{"compound": "zinc blende GaSb", "system": "manganese interstitial (Mn_i)", "method": "r²SCAN+rVV10", "remark": "the guest may have taken a host atom's site; this charge state isn't settled", "Bader charge on Mn for defect charge state q = -1 [e]": 0.52}
{"compound": "HfSiO4", "space_group": "I41/amd", "system": "interstitial Mn", "method": "r2SCAN meta-GGA", "Bader charge on Mn for defect charge state q = -2 [e]": 0.01, "Bader charge on Mn for defect charge state q = -3 [e]": -0.21}